Computed values

formula	symmetry	system	method	substitution energy [eV]
Mn$_{2}$Pt$_{9}$Sn	P4/mmm, No. 123	Ti-on-Mn substitution, 1 of 4 replaced	r2SCAN+rVV10	-1.89
SrAg6Zn6	C2/m	Au substituting for Zn (site 1 of 2), 1 in 12	MACE-MPA-0 (machine-learned potential)	-0.45